Computed values

With DFT-HSE06, we obtain for rhenium on the hafnium site (Re$_{Hf}$) in baddeleyite-type hafnium(IV) oxide (spin-polarized, total moment 1 μB at charge state +2 and 2 μB at charge state +1) (remark: such values missed their lab check) a 0 K emission peak width (FWHM) for capture of a CBM electron by the +2 charge state of 0.54 eV.